Calculations on the reaction C3H9Si* + NH3 → C3H11NSi + H* at a full inhibitor layer of (dimethylamino)trimethylsilane (bound by SiMe3(NMe2) + H* → SiC3H9* + C2H7N; 2.8 per nm²) on amorphous SiO2 with 4.1 OH/nm² (1.45 nm² slab cell, gas phase at 10 Pa) with transition-state theory on HSE06-D3(BJ)//r²SCAN+rVV10 (remark: r2SCAN+rVV10 missed its lab check on layers' densities and losses; one patch of a glass that a learned potential made; the slab has a lower form) yield an Arrhenius activation energy of the reaction from the adsorbed state at 250 °C of 1.27 eV, a log10[k(250 °C)/s⁻¹] for the adsorbed precursor state reacting of -1.7, a decadic logarithm of the reverse reaction rate constant, k in s⁻¹, at 250 °C of 3.7, an Arrhenius activation energy for product desorption into the gas phase at 250 °C of 0.84 eV, a base-10 logarithm of the product desorption rate constant in s⁻¹ at 250 °C of 10.1 and a log10 γ (γ = reaction probability per collision) at 250 °C of -14.6.